Computed values

RhCu$_4$ (space group No. 87) by MACE-MPA-0 (machine-learned potential) => ΔE$_f$ 0.02 eV atom⁻¹
Cs$_2$LaAgI$_6$ (space group No. 164) by optB88-vdW => ΔE$_f$ -1.66 eV atom⁻¹